Simulation summary

[HSE06 hybrid DFT] InGa3As4 (P-43m), Mg on Ga's site: (0/−1) charge transition level above the VBM = 0.03 eV, (0/−1) charge transition level below the CBM = 0.97 eV
[HSE06 hybrid DFT] zinc vanadium nitride (Zn2VN3) (Cmc2_1), silicon at the vanadium position (remark: further charges may be stable): (0/−1) charge transition level above the VBM = 0.31 eV, (0/−1) charge transition level below the CBM = 2.04 eV
[DD-RSH-CAM] CuFSrTe (P4/nmm), tellurium vacancy (remark: further charges may be stable): (+2/0) charge transition level above the VBM = 0.92 eV, (+2/0) charge transition level below the CBM = 2.32 eV, (0/−1) charge transition level above the VBM = 2.35 eV, (0/−1) charge transition level below the CBM = 0.89 eV, (−1/−2) charge transition level above the VBM = 2.64 eV, (−1/−2) charge transition level below the CBM = 0.60 eV
[HSE06 hybrid DFT] indium gallium nitride (InGa2N3) (Cmc2_1), native gallium interstitial (remark: further charges may be stable): (+3/+1) charge transition level above the VBM = 1.61 eV, (+3/+1) charge transition level below the CBM = 0.55 eV, (+1/0) charge transition level above the VBM = 2.15 eV, (+1/0) charge transition level below the CBM = 0.02 eV